First-principles data

| Compound | Symmetry | System | Functional | Result | experiment |
|---|---|---|---|---|---|
| FeMn₇ | No. 139 | - | GGA-PBEsol | ρ 8.681 g/cm^3; nearest-neighbor distance averaged over all atoms 2.450 Å; length of lattice vector a 3.498 Å; unit cell dimension c 13.77 Å; avg. NN distance at the Fe site (12 neighbors) 2.459 Å | - |
| uranium(V,VI) oxide | No. 65 | started as C222 | GGA-PBEsol | ρ 8.516 g/cm^3; nearest-neighbor distance averaged over all atoms 2.088 Å; length of lattice vector a 6.934 Å; b-axis length 11.48 Å; unit cell dimension c 4.125 Å; shortest distance between uranium and a neighbouring atom 2.062 Å | U3O8 (orthorhombic, Amm2): density 8.3 g/cm³ (293 K) |
| Ni7Ag2 | P-62m | - | GGA-PBEsol | ρ 9.607 g/cm^3; nearest-neighbor distance averaged over all atoms 2.413 Å; length of lattice vector a 7.032 Å; unit cell dimension c 2.529 Å; avg. NN distance at the Ag site (11 neighbors) 2.592 Å | - |
| PdCo₂V₄Mn | No. 139 | - | GGA-PBEsol | ρ 8.160 g/cm^3; nearest-neighbor distance averaged over all atoms 2.518 Å; length of lattice vector a 5.851 Å; unit cell dimension c 5.741 Å; avg. NN distance at the V site (8 neighbors) 2.518 Å | - |
| AlMo₂Nb₃ | No. 123 | - | r²SCAN | ρ 8.213 g/cm^3; nearest-neighbor distance averaged over all atoms 2.772 Å; length of lattice vector a 3.290 Å; unit cell dimension c 9.295 Å; avg. NN distance at the Nb site (14 neighbors) 2.980 Å | - |
| Hg₂SiTe₄ | No. 121 | - | HSE | ρ 6.432 g/cm^3; nearest-neighbor distance averaged over all atoms 2.611 Å; length of lattice vector a 6.515 Å; unit cell dimension c 11.43 Å; d_avg (Te site to first-shell neighbours) 2.517 Å | - |
| In₄SbAs₃Si₄S₄ | No. 160 | - | r²SCAN | ρ 4.339 g/cm^3; nearest-neighbor distance averaged over all atoms 2.503 Å; length of lattice vector a 8.910 Å; unit cell dimension c 17.47 Å; avg. NN distance at the Si site (4 neighbors) 2.550 Å | - |
| TlMoO₄ | No. 65 | - | r²SCAN | ρ 7.832 g/cm^3; nearest-neighbor distance averaged over all atoms 1.990 Å; length of lattice vector a 6.869 Å; b-axis length 6.922 Å; unit cell dimension c 3.249 Å; avg. NN distance at the Tl site (6 neighbors) 2.244 Å | - |
| ordered PbSe₀.₅S₁.₅ | No. 65 | - | HSE | ρ 6.646 g/cm^3; nearest-neighbor distance averaged over all atoms 2.459 Å; length of lattice vector a 8.786 Å; b-axis length 8.784 Å; unit cell dimension c 7.634 Å | - |
| NbWS₄ | No. 187 | - | rev-vdW-DF2 | ρ 6.033 g/cm^3; nearest-neighbor distance averaged over all atoms 2.445 Å; length of lattice vector a 3.244 Å; unit cell dimension c 12.23 Å; avg. NN distance at the Nb site (6 neighbors) 2.459 Å | - |
| ScGa₂B₃N₆ | No. 189 | - | HSE06+D3 | ρ 2.964 g/cm^3; nearest-neighbor distance averaged over all atoms 1.712 Å; length of lattice vector a 5.176 Å; unit cell dimension c 7.266 Å; avg. NN distance at the Sc site (3 neighbors) 1.825 Å | - |
| Ni₂Lu₂O₇ | No. 227 | - | HSE | ρ 8.497 g/cm^3; nearest-neighbor distance averaged over all atoms 1.934 Å; length of lattice vector a 9.675 Å; avg. NN distance at the Lu site (2 neighbors) 2.095 Å | - |